Computed values

When scandium orthoaluminate (P6$_{3}$/mmc) is calculated with MACE-MPA-0+D3(BJ) (machine-learned potential), the lowest optical phonon at the zone centre (negative if imaginary) is 134.2 cm⁻¹.
We ran PBEsol on AgAuO (P4/mmm) (at 2.5 GPa) and found that its lowest optical phonon at the zone centre (negative if imaginary) is -39.00 cm⁻¹.
When Ca2AsCl (P3m1) is calculated with PBEsol, the lowest optical phonon at the zone centre (negative if imaginary) is 88.87 cm⁻¹, the mean electronic relative permittivity is 5.181 and the long-wavelength refractive index (mean over directions) is 2.276.
We ran PBE on GaBSb2 (C2/m) and found that its lowest optical phonon at the zone centre (negative if imaginary) is 58.62 cm⁻¹.
We ran MACE-MPA-0 (machine-learned potential) on CuInSSe (Pmm2) (-2.25% uniaxial deformation along [100], cell otherwise fixed) and found that its lowest optical phonon at the zone centre (negative if imaginary) is 53.38 cm⁻¹.
When InCuAl$_{2}$O$_{4}$ (P$\bar{6}$m2) (in the unit cell of InCuGa$_{2}$O$_{4}$) is calculated with PBE, the lowest optical phonon at the zone centre (negative if imaginary) is 55.85 cm⁻¹.
When ordered Hf$_{0.5}$Zr$_{0.5}$ (P$\bar{6}$m2) is calculated with PBE, the lowest optical phonon at the zone centre (negative if imaginary) is 84.61 cm⁻¹.
We ran SevenNet-l3i5+D3(BJ) (machine-learned potential) on Cd3BeSe2Te2 (P3m1) and found that its lowest optical phonon at the zone centre (negative if imaginary) is 23.58 cm⁻¹.
When TaMo$_{7}$ (P2/m) is calculated with PET-OMat-S (machine-learned potential), the lowest optical phonon at the zone centre (negative if imaginary) is 99.88 cm⁻¹.
We ran PBEsol on ordered SrHf$_{0.5}$Ti$_{0.5}$O$_{3}$ (I4/m) (in the unit cell of Sr$_{2}$HfZrO$_{6}$) and found that its lowest optical phonon at the zone centre (negative if imaginary) is -48.99 cm⁻¹, its mean electronic relative permittivity is 5.314, its long-wavelength refractive index (mean over directions) is 2.305 and its birefringence (extraordinary less ordinary index) is 0.004.
When ordered Si$_{0.5}$Ge$_{0.5}$ (Pmma) (+3.6% strain applied along the [001] axis) is calculated with Tersoff (force field), the lowest optical phonon at the zone centre (negative if imaginary) is 183.2 cm⁻¹.
We ran PET-OMat-S (machine-learned potential) on Ru4Ge3Sn (R3) and found that its lowest optical phonon at the zone centre (negative if imaginary) is 95.73 cm⁻¹.
When PdPt3S3Te (Pm) is calculated with MACE-MPA-0 (machine-learned potential), the lowest optical phonon at the zone centre (negative if imaginary) is 40.50 cm⁻¹.
When gallium sesquioxide (R$\bar{3}$c) (in the unit cell of Sc$_{2}$O$_{3}$) is calculated with PBE, the lowest optical phonon at the zone centre (negative if imaginary) is 74.73 cm⁻¹.
We ran revPBE on Li$_{2}$CuSb (F$\bar{4}$3m) ((001) biaxial strain, ε = -1%) and found that its lowest optical phonon at the zone centre (negative if imaginary) is 115.2 cm⁻¹.
We ran PET-MAD-S 1.6 (machine-learned potential) on Cr$_{3}$TaCN$_{3}$ (P3m1) (-1.6% strain applied along the [0001] axis) and found that its lowest optical phonon at the zone centre (negative if imaginary) is 141.6 cm⁻¹.
We ran PBEsol on Sr2ScBiO6 (C2/c) and found that its lowest optical phonon at the zone centre (negative if imaginary) is -87.70 cm⁻¹.
When Hf$_{2}$TaC$_{3}$ (I4/mmm) is calculated with PBE, the lowest optical phonon at the zone centre (negative if imaginary) is 136.5 cm⁻¹.
We ran SevenNet-l3i5 (machine-learned potential) on MnAs$_{2}$FeO$_{6}$ (R3m) and found that its lowest optical phonon at the zone centre (negative if imaginary) is -195.6 cm⁻¹.
When ordered Cd$_{0.5}$Zn$_{0.5}$O (P$\bar{4}$m2) is calculated with SevenNet-l3i5 (machine-learned potential), the lowest optical phonon at the zone centre (negative if imaginary) is 95.86 cm⁻¹.
We ran LDA on Pb$_{2}$ZnBr$_{6}$ (I4/mmm) and found that its lowest optical phonon at the zone centre (negative if imaginary) is -54.31 cm⁻¹.
When RbTe$_{2}$O$_{6}$ (Fd$\bar{3}$m) (in the unit cell of CsTe$_{2}$O$_{6}$) is calculated with PBE, the lowest optical phonon at the zone centre (negative if imaginary) is 35.00 cm⁻¹.
When SrLa (P$\bar{6}$m2) is calculated with AM05, the lowest optical phonon at the zone centre (negative if imaginary) is 54.20 cm⁻¹.
We ran GFN1-xTB (tight binding) on ordered Si$_{0.5}$Ge$_{0.25}$Sn$_{0.25}$ (Pmm2) (shear strain of +3% between the [100] and [001] directions) and found that its lowest optical phonon at the zone centre (negative if imaginary) is 57.48 cm⁻¹.